Calculated properties

θ-CuAl2 with Ni substituted on Al sites at the (101)[010] symmetric tilt grain boundary, on the most open Al site of the GB, 1 solute/0.92 nm² by DFT (r2SCAN) (remark: not checked against measurements; a lower structure of the clean boundary exists; the solute relaxes over 1 Å off that site) => solute binding energy relative to a substitutional site in bulk CuAl2, negative if bound -0.14 eV